Simulation summary

Within DFT (r2SCAN), Mg10N in P-3m1 is found to have a ρ(300 K) for 8 nm × 8 nm wire from r2SCAN of 16.3 μΩ-cm. Within DFT (r2SCAN), Sc2IrZn in Fm-3m is found to have a ρ(300 K) for 8 nm × 8 nm wire from r2SCAN of 28.3 μΩ-cm. Within DFT (r2SCAN), tetragonal SmPd5Ag2 in I4/mmm is found to have a ρ(300 K) for 8 nm × 8 nm wire from r2SCAN of 32.1 μΩ-cm. trigonal Ti4B2C2O in P-3m1 was studied in DFT (r2SCAN), where its ρ(300 K) for 8 nm × 8 nm wire from r2SCAN equals 26.8 μΩ-cm. Within DFT (r2SCAN), hexagonal Ti6Si2B in P-62m is found to have a ρ(300 K) for 8 nm × 8 nm wire from r2SCAN of 18.8 μΩ-cm. orthorhombic lanthanum nickel carbide in Amm2 was studied in DFT (r2SCAN), where its ρ(300 K) for 8 nm × 8 nm wire from r2SCAN equals 72.0 μΩ-cm. hexagonal RbNb6S8 in P-6 was studied in DFT (r2SCAN), where its ρ(300 K) for 8 nm × 8 nm wire from r2SCAN equals 71.5 μΩ-cm. hexagonal Sc2PbN in P63/mmc was studied in DFT (r2SCAN), where its ρ(300 K) for 8 nm × 8 nm wire from r2SCAN equals 26.6 μΩ-cm. Within DFT (r2SCAN), tetragonal Cu3SiS4 in I-42m is found to have a ρ(300 K) for 8 nm × 8 nm wire from r2SCAN of 82.1 μΩ-cm. hexagonal TbScB4 in P6/mmm was studied in DFT (r2SCAN), where its ρ(300 K) for 8 nm × 8 nm wire from r2SCAN equals 25.5 μΩ-cm. Within DFT (r2SCAN), gamma-Nb4N3 is found to have a ρ(300 K) for 8 nm × 8 nm wire from r2SCAN of 45.6 μΩ-cm. Within DFT (r2SCAN), tetragonal YNiZnSi2 in I-4m2 is found to have a ρ(300 K) for 8 nm × 8 nm wire from r2SCAN of 37.1 μΩ-cm. Within DFT (r2SCAN), tetragonal Dy2InGe2 in P4/mbm is found to have a ρ(300 K) for 8 nm × 8 nm wire from r2SCAN of 55.1 μΩ-cm. Within DFT (r2SCAN), rhombohedral Ti4C3O in R-3m is found to have a ρ(300 K) for 8 nm × 8 nm wire from r2SCAN of 45.7 μΩ-cm. Within DFT (r2SCAN), MoZn2 in P63/mmc is found to have a ρ(300 K) for 8 nm × 8 nm wire from r2SCAN of 42.6 μΩ-cm. Ca4ZnGa3 in Pmm2 was studied in DFT (r2SCAN), where its ρ(300 K) for 8 nm × 8 nm wire from r2SCAN equals 35.9 μΩ-cm. Within DFT (r2SCAN), SmNiBN in P4/nmm is found to have a ρ(300 K) for 8 nm × 8 nm wire from r2SCAN of 37.1 μΩ-cm. CoNi3Be5 in I4mm was studied in DFT (r2SCAN), where its ρ(300 K) for 8 nm × 8 nm wire from r2SCAN equals 23.4 μΩ-cm. Within DFT (r2SCAN), hexagonal TbNi2Al3 in P6/mmm is found to have a ρ(300 K) for 8 nm × 8 nm wire from r2SCAN of 22.8 μΩ-cm. Within DFT (r2SCAN), DyLuIrAu in F-43m is found to have a ρ(300 K) for 8 nm × 8 nm wire from r2SCAN of 21.3 μΩ-cm. hexagonal Tb2MgNi6Al9 in P6/mmm was studied in DFT (r2SCAN), where its ρ(300 K) for 8 nm × 8 nm wire from r2SCAN equals 13.7 μΩ-cm. tetragonal Pt2Au4Ga in I4/mmm was studied in DFT (r2SCAN), where its ρ(300 K) for 8 nm × 8 nm wire from r2SCAN equals 18.2 μΩ-cm. Within DFT (r2SCAN), monoclinic LaN2 in C2/c is found to have a ρ(300 K) for 8 nm × 8 nm wire from r2SCAN of 32.1 μΩ-cm. orthorhombic SmGaSb2 in C2221 was studied in DFT (r2SCAN), where its ρ(300 K) for 8 nm × 8 nm wire from r2SCAN equals 59.7 μΩ-cm.